DFT results

* isolated K⁰–Ca⁰ atom pair, lowest electronic state identified: scalar-relativistic r2SCAN energy of the second-lowest electron configuration found relative to the lowest at r = 2.6 Å 0.45 eV, energy of the second-lowest electron configuration found relative to the lowest at r = 2.8 Å 0.32 eV, energy of the second-lowest electron configuration found relative to the lowest at r = 3 Å 0.13 eV, energy of the second-lowest electron configuration found relative to the lowest at r = 3.25 Å 0.10 eV, energy of the second-lowest electron configuration found relative to the lowest at r = 3.5 Å 0.28 eV, energy of the second-lowest electron configuration found relative to the lowest at r = 3.75 Å 0.43 eV
* bond scission in adsorbed CH3CH2CH yielding CH3CH2C* + H* on the Ni/Si termination of NiSi(010) (Miller indices for b < a < c): rev-vdW-DF2 breaking C-H bond distance at the TS 1.74 Å, ν‡ (magnitude of the imaginary frequency, fixed slab) 911 1/cm, q_Bader(ads) at the TS -1.40 e, zero-point energy correction to the forward activation energy -0.14 eV
* gaseous (N,N'-diisopropylacetamidinato)copper dimer ([Cu(iPr-amd)]2), C atom (bonded to H, N and 2 C; one of 4 alike), single molecule in vacuum: r2SCAN ΔSCF on r2SCAN+rVV10 geometries (remark: its lab check passed, but lacked some of these elements) vacuum-referenced C 1s core-level binding energy calibrated against one experimental peak 290.81 eV, XPS chemical shift of C 1s vs. C bonded to 4 H in CH4(g) -0.04 eV, initial-state part of BE(C 1s) − BE(1s of C bonded to 4 H in CH4 gas) 1.31 eV, final-state contribution to the C 1s core-level shift relative to C bonded to 4 H in gas-phase CH4 -1.35 eV
* (2×1) phase of H-covered Si(001), reaction SnCl4(g) + H* → SnCl3* + HCl(g) (exchange with a surface group; the two bonds swap partners) at a surface Ge atom next to Si, periodic surface cell, 2.36 nm²: transition-state theory on RPBE//r2SCAN+rVV10 (remark: not checked against measurements; a lower path may exist) log10 of the reaction rate per free site in s⁻¹ from the gas at 1 Torr and 400 °C -12.7, log10 of the reaction rate per free site in s⁻¹ from the gas at 1 Torr and 600 °C -9.2, log10 of the reaction rate per free site in s⁻¹ from the gas at 1 Torr and 800 °C -7.0, log10 of the reaction rate per free site in s⁻¹ from the gas at 1 Torr and 1000 °C -5.4
* the gas-phase reaction SiH2 → SiH + H: PBE0-D3(BJ) Si-H bond length to the leaving ligand in the reactant 1.525 Å, total Mayer-Wiberg bond order to the leaving ligand 0.98, relaxed force constant of the bond that breaks 239 N/m, Σq_Bader over the atoms of the leaving ligand, reactant state -0.68 e, electronic dissociation energy with fragments kept at their geometries in the reactant 318 kJ/mol
* CaSi2 (R-3m), vacancy-mediated Si self-diffusion jump, Si(6c) → Si(6c) jump between equivalent sites, d = 2.38 Å, fractional displacement (-0.33, 0.33, 0.03), site with nearest neighbor Si at 2.38 Å: PBEsol + a wind-force scattering model (remark: the same calculation in r2SCAN missed its lab check; may be far off, as the crystal has few carriers) electron-wind coefficient K = Z*_wind ρ for current along the jump (negative for a push along the electron flow) -679 μΩ cm
* short-circuited NbN(111)/HfO2(001)/NbN(111) capacitor with a polar Pca2_1 film and N-terminated electrodes, 8 cation planes thick, rock-salt NbN strained to fit the film, abrupt single-domain model, polarization counted from cubic fluorite, at the interface that the polarization points away from: r2SCAN+rVV10 (remark: not checked against measurements; an electrode reconstructed; the film reconstructed here) surface density of contacts between the film's Hf and the electrode's Nb 20.4 per nm², minimum Hf(film)–Nb(electrode) interatomic distance d_min 3.29 Å, average length of interfacial contacts between Hf atoms of the film and Nb atoms of the electrode 3.66 Å
* α-cristobalite SiO2(101) with 2.4 OSiMe3 and 2.4 OH per nm², etch step (*O)Si(CH3)3 + SF4(g) → (*O)SiF(CH3)2 + CH3(SF3)(g) (SF4 replacing CH3), 1.63 nm² cell: r2SCAN+rVV10 d(Si–F) of the new bond in the product 1.60 Å
* amorphous In-Ga-Zn-O (In:Ga:Zn = 5:1:3), O atom (neighbours Zn at 1.92 Å (which has 4 O), In at 2.12 Å (6 O), In at 2.17 Å (6 O); 2.61 Å from the defect) at interstitial H (charge -1; as H on metal; nearest metals Zn at 1.7 Å, In at 1.7 Å, Zn at 2.5 Å, In at 3.1 Å and In at 3.3 Å): HSE06 on r2SCAN geometries (remark: such values missed their lab check; a learned potential made the glass; usually not the lowest form at this charge) ¹⁷O QCC (C_Q) 4.84 MHz, EFG tensor asymmetry 0.18
* a free-standing (010) film of 6 cation layers cut from monoclinic (P21/c) HfO2, with 4 H2O taken up on each face per 26 Å² cell: r2SCAN+rVV10 (remark: not checked against measurements) average metal–oxygen bond distance for surface O bonded to 3 cations 2.09 Å, average Bader charge of surface O_3c -1.30 e, ⟨d_M–OH⟩ for 1-coordinate surface OH 2.06 Å, average q_Bader of surface OH bound to 1 cation -0.67 e, mean bond distance from surface OH to its 2 neighbouring cations 2.13 Å, Bader group charge averaged over surface OH species with 2-fold cation coordination -0.67 e
* gaseous Si(NH3), name: amminesilicon: CCSD(T)//ωB97X-D3(BJ) (remark: not checked against measurements) vertical ionization energy 6.52 eV, adiabatic IE 6.44 eV, adiabatic electron affinity EA_ad (anion fragments into a weakly bound complex) 0.70 eV, anion VDE (anion is a weakly bound complex of fragments) 1.60 eV
* Ca5Hg3 (I4/mcm), DFT-r2SCAN optimised crystal structure: DFT-PBEsol mean Fermi velocity v_F 3.45 ×10⁵ m/s
* gaseous LaCl3(NHMe2)⁻, doublet, anion of: trichloro(dimethylamine)lanthanum: ωB97X-D3(BJ) Hirshfeld charge of the lanthanum atom 0.22 e, Hirshfeld q_min(Cl) -0.43 e, most positive stockholder (Hirshfeld) charge of any Cl atom -0.42 e, Hirshfeld charge on the dimethylamine ligand 0.06 e, Hirshfeld spin population ρ_spin(La) 0.90, Hirshfeld spin density on each chlorine atom 0.02
* Sn-doped InGaZnO4 (R3m, 4% of Ga sites, 4.9×10²⁰ cm⁻³), gallium and zinc occupying different crystal layers, neutral dopant superlattice, r2SCAN cell parameters of the undoped host, SOC excluded: TASK on r2SCAN geometries (remark: the same calculation in HSE06 missed its lab check) Fermi level with the valence band maximum set to zero 3.254 eV, optical band gap widening 0.592 eV, electron conductivity effective mass 0.373 m₀, intraband plasma frequency 1.35 eV
* solid As4O6 (SMILES O1[As]2O[As]3O[As]1O[As](O2)O3), molecular crystal, space group Fd-3m, 2 formula units per primitive cell: rev-vdW-DF2 (remark: this method missed its lab check on differences between like compounds; probably too high, as the crystal has no thermal expansion or disorder) ΔS_subl (T = 298 K, P = 1 bar) 192 J/(mol K)
* surface reaction Ru(CH2CHCHCH2)(ads) + O(ads) → Ru(ads) + CH2CHCHCH2O(ads) on Ru(10-15): harmonic transition-state theory on optB88-vdW//rev-vdW-DF2 (remark: the same calculation in rev-vdW-DF2 missed its lab check on barriers; an earlier saddle may be higher) log10 of the forward rate constant in s⁻¹ at 200 °C, per site at unit coverages -11.7, log10 of the forward rate constant in s⁻¹ at 300 °C, per site at unit coverages -7.4, log10 of the forward rate constant in s⁻¹ at 400 °C, per site at unit coverages -4.4, log10 of the site-normalized backward rate constant in s⁻¹ at unit coverages, 300 °C 2.2